Computed values

When a Cl atom (bonded to Hf of the surface) of reacted HCl (split into Cl (on Hf) and H (on O)) on a-HfO2 with F coverage of 6.7 nm⁻² (surface concentration Γ = 0.84 nm⁻²) is calculated with PBEsol ΔSCF on r2SCAN+rVV10 geometries (remark: not checked against measurements; one small patch, and a learned potential made the glass; the surface is metastable, as it has a lower form; other products may be lower), the Cl 2p3/2 core-electron binding energy shift (ΔCEBE) relative to Cl bound to H in an isolated HCl molecule is -4.00 eV.